Calculated properties

## low-density amorphous InGaZnO<sub>4</sub> (4.75 g/cm³), O atom (bonded to 1 In, 1 Ga and 2 Zn; 3.23 Å from the defect) at an O vacancy (charge +2; the missing O was bonded to 1 In, 1 Ga and 2 Zn; nearest metals Zn at 2.0 Å, Ga at 2.1 Å, Zn at 2.1 Å, In at 2.9 Å and Zn at 3.1 Å)
LAK on r2SCAN geometries results
remark: such values missed their lab check; a learned potential made the glass
C_Q(¹⁷O): 3.62 MHz